{"formula": "Si7C4Ge3", "sg": "Imm2", "xc": "GGA-PBEsol", "longest C–neighbour distance in the first coordination sphere [Å]": 1.952}
{"formula": "HfSSe", "sg": "P3m1", "case": "+0.5% (0001) biaxial strain", "xc": "LDA", "calculated min. direct gap [eV]": 1.419}
{"formula": "LuAuGe", "sg": "P6_3mc", "xc": "PBEsol+D3(BJ)", "remark": "doubtful", "density of states within about 0.2 eV of the Fermi energy [states/eV per atom]": 0.151}
{"formula": "indium(III) nitride", "case": "ε_biax = -4.5% in the (10-10) plane, all other strains zero", "xc": "GFN1-xTB (tight binding)", "elastic strain energy [meV per atom]": 43.43, "average in-plane normal stress (+ tensile, − compressive) [GPa]": -9.822}
{"formula": "NiCo5Pd2", "sg": "P3m1", "xc": "LDA", "E_f [eV/atom]": 0.1}
{"formula": "Si5C4Ge", "sg": "R3m", "xc": "PET-OMat-S (machine-learned potential)", "lowest zone-center optical phonon frequency (negative if imaginary) [cm⁻¹]": 41.41}
{"formula": "TiCu", "sg": "P-6m2", "xc": "LDA", "elastic constant C44 [GPa]": 48.57}
{"formula": "hexagonal gallium(II) telluride", "xc": "rev-vdW-DF2", "remark": "doubtful", "Voigt–Reuss–Hill shear modulus [GPa]": 15.86, "VRH Young's modulus [GPa]": 39.02, "elastic constant C11 [GPa]": 70.67, "elastic constant C12 [GPa]": 18.46, "elastic constant C13 [GPa]": 7.71, "elastic constant C33 [GPa]": 30.01}
{"formula": "Co4Pd3Ni", "sg": "Amm2", "case": "-2% biaxial strain in the (001) plane", "xc": "WC", "density of states within about 0.2 eV of the Fermi energy [states/eV per atom]": 0.969, "spin polarisation in the vicinity of the Fermi level [%]": -70.55, "largest local magnetic moment (spin contribution) [Bohr magnetons]": 1.812}
{"formula": "Al2SbAs", "sg": "R3m", "xc": "PET-OMat-S (machine-learned potential)", "remark": "without LO-TO splitting", "maximum zone-center phonon frequency (no LO-TO splitting) [cm⁻¹]": 349}
{"formula": "HfSeTe", "sg": "P-6m2", "case": "lattice fixed to that of MoSeTe", "xc": "PBE+D3(BJ)", "density of states within about 0.2 eV of the Fermi energy [states/eV per atom]": 0.688}
{"formula": "RhCo", "sg": "Cmmm", "xc": "PET-OMat-S (machine-learned potential)", "remark": "without LO-TO splitting", "maximum zone-center phonon frequency (no LO-TO splitting) [cm⁻¹]": 246}
{"formula": "Ag5CuSn2", "sg": "Pmm2", "case": "ε_biax = -3% in the (010) plane, all other strains zero", "xc": "PET-OMat-S (machine-learned potential)", "elastic strain energy [meV per atom]": 18.46, "average in-plane normal stress (+ tensile, − compressive) [GPa]": -5.795}
{"formula": "indium(I) iodide", "case": "two-dimensional (2D) nanosheet", "xc": "RPBE", "E_vac − E_VBM [eV]": 4.7}
{"formula": "Cd3HgS4", "sg": "P3m1", "xc": "GGA-PBEsol", "calculated bandgap [eV]": 0.5}
{"formula": "ScCu2GaO4", "sg": "P-3m1", "xc": "r²SCAN", "Voigt–Reuss–Hill shear modulus [GPa]": 54.14, "VRH Young's modulus [GPa]": 145.8, "elastic constant C11 [GPa]": 227.2, "elastic constant C12 [GPa]": 84.93, "elastic constant C13 [GPa]": 107.4}
{"formula": "Eu2Ag2Cd", "sg": "P4/mbm", "xc": "PBE+U", "E_f [eV/atom]": -0.3}
{"formula": "VCo2", "sg": "P-3m1", "xc": "LAK", "net magnetization [μB per atom]": 1.0}
{"formula": "AuAlZr2O6", "sg": "Pmm2", "xc": "GGA-PBEsol", "remark": "doubtful", "hole effective mass (harmonic mean over directions) [m_e]": 0.739}
{"formula": "BaFe2PbO6", "sg": "P4/mmm", "xc": "GGA-PBEsol", "length of lattice vector a [Å]": 3.866, "c [Å]": 7.701, "ρ_calc [g/cc]": 7.968, "average nearest-neighbor distance ⟨dNN⟩ [Å]": 2.082, "shortest Ba–neighbor distance in the first coordination shell [Å]": 2.733, "longest Ba–neighbour distance in the first coordination sphere [Å]": 2.759}
{"formula": "In2PAs", "sg": "Cm", "xc": "HSE06@PBE", "calculated min. direct gap [eV]": 0.762}
{"formula": "Sn3Si5", "sg": "Cm", "xc": "GGA-PBEsol", "Sn-site bond length averaged over the 4 nearest neighbours [Å]": 2.616}
{"formula": "Gd2Pd2Cd", "sg": "P4/mbm", "xc": "PBE+U", "V/N [Å³ per atom]": 23}
{"formula": "CSiO4", "sg": "F-43m", "xc": "revPBE", "remark": "doubtful", "hole effective mass (harmonic mean over directions) [m_e]": 1.367}